{"compound": "tetragonal WSi2", "space_group": "I4/mmm", "system": "(001) biaxial strain, ε = -3.6%", "method": "DFT-PBE", "lowest q = 0 optical phonon frequency ν_opt (minus sign if imaginary) [1/cm]": 297.1}
{"compound": "CrNb3Ti2N6", "space_group": "P3m1", "system": "uniaxially strained by -1% along [11-20]", "method": "WC", "net magnetization [μ_B/atom]": 0.18}
{"compound": "Sn5Ge7", "space_group": "C2", "method": "MACE-MPA-0 (machine-learned potential)", "elastic Debye temperature θ_D [K]": 186.4}
{"compound": "SnSi3", "space_group": "P-4m2", "method": "MS2", "cell volume per atom [Å^3/atom]": 23.3}